compound, symmetry, method, remark, formation energy per atom [eV per atom], experiment
magnesium hexafluorostannate, "Fm-3m, cubic", PBEsol, -, -2.9, -
CaMgLa2, Fm-3m, PBEsol, -, 0.0, -
SnRuMg, "Pmmm, orthorhombic", r2SCAN, -, -0.2, -
alpha-cristobalite germanium dioxide, "P41212, tetragonal", r2SCAN, -, -1.7, "GeO2 (quartz type, P3121): formation enthalpy = -131.7 kcal/mol"
Cu2Pt3, "R-3m, rhombohedral", AM05, -, -0.1, -
Zn2Ni3Y, "Cmmm, orthorhombic", PET-OMat-S (machine-learned potential), -, -0.4, -
AgScS2, "P-3m1, trigonal", r2SCAN+rVV10, doubtful: it includes the strain energy of another functional's geometry, -1.5, -
W2VMo3Cr2, I4mm, PBEsol, -, 0.0, -
Al3Ni2Ru, "P4/mmm, tetragonal", PBEsol, -, -0.7, -
ZnAgNO4, "I-4, tetragonal", RPA@r2SCAN, -, -0.4, -
AlZr3C, "Pm-3m, cubic", PET-MAD-S 1.6 (machine-learned potential), -, -0.7, -
InB3P2Sb2, "P-4m2, tetragonal", AM05, doubtful: it includes the strain energy of another functional's geometry, 0.2, -
IrNaSe2, "P-3m1, trigonal", LDA, -, -0.6, -
Cd2MgSeSTe, "Cm, monoclinic", LDA, doubtful: it includes the strain energy of another functional's geometry, -0.7, -
CaSrF2, "R-3m, rhombohedral", vdW-DF3-opt2, -, -3.0, -
Cd3Hg2S4Te, Imm2, PET-MAD-S 1.6 (machine-learned potential), -, -0.5, -
KNaGe2H6, Pm, r2SCAN+D3(BJ)-ATM, -, -0.1, -
BeCd2Mg2Te5, "R3m, rhombohedral", PBEsol, -, -0.5, -
Zn5S2Se2Te, I-4m2, LDA, doubtful: it includes the strain energy of another functional's geometry, -0.7, -
GaAg2Zr, "I4/mmm, tetragonal", r2SCAN, -, -0.1, -
PrOF, P4/nmm, PBEsol, -, -3.6, -
Ca4Pd4ZnAg, C2/m, PBEsol, -, -0.6, -
Nb2Li2Se3Te, "P3m1, trigonal", LDA, -, -1.0, -
Al4Te4BrClI2, "P1, triclinic", r2SCAN+D3(BJ), -, -0.9, -